First-principles data

We ran DFT-r2SCAN on cubic Tl2PaSbO6 [Fm-3m, No. 225] and found that its formation energy from the elements is -2.14 eV per atom.
We ran DFT-r2SCAN on tetragonal LaCuNb2O7Cl [P4/mmm, No. 123] and found that its formation energy from the elements is -2.67 eV per atom.
When monoclinic CuSiF6·4H2O [P21/c, No. 14] is calculated with r2SCAN+rVV10, the formation energy from the elements is -1.84 eV per atom.
When tetragonal Cu2ZnMnTe4 [I-42m, No. 121] is calculated with r2SCAN+rVV10, the formation energy from the elements is -0.24 eV per atom.